Calculated properties

CuAsSe4 in C2/c was studied in PET-OMAD-S (machine-learned potential) (remark: doubtful: it relaxed to a cell whose proportions differ from the given one's by over 8%), where its energy of formation equals 0.08 eV/atom. potassium oxopentachloromolybdate(V) in I4mm was studied in r²SCAN (remark: doubtful), where its mean electron mass equals 1.97 m_e. Re4Fe2PtNi3 in P4mm was studied in r²SCAN, where its density of states within about 0.2 eV of the Fermi level equals 0.843 states/eV per atom, its spin polarisation near the Fermi level equals 9.01 % and its largest spin moment on one atom equals 2.420 μB. Within HSE06, intermetallic TiTa₂Mo₅ in I4/mmm (under uniaxial strain of +1.6% in the [110] direction) is found to have a calculated band gap of 0.00 eV. Within PBEsol, Be₃Hg₂Se₃Te₂ in Cm (under uniaxial strain of +1% in the [010] direction) is found to have a volume of 23.3 Å³/atom. Ba₂IrO₄ (barium iridium oxide) in P4/mmm was studied in PBEsol, where its net moment equals 0.00 μB/atom. Sb₄Se₃ in R3̄m ((0001) biaxial strain, ε = +1.5%) was studied in HSE06+D3(BJ) (remark: doubtful: the gap is so narrow that the bands may be crossed or inverted), where its calculated band gap equals 0.10 eV. selenium dioxide in P4₂/mnm was studied in optB88-vdW, where its density of states within about 0.2 eV of the Fermi level equals 0.090 states/eV per atom, its shear modulus (Hill average) equals 48.73 GPa, its Young's modulus (Hill average) equals 131.0 GPa, its energy relative to the P1 structure equals 172.6 meV/atom and its Poisson's ratio (Hill average) equals 0.344.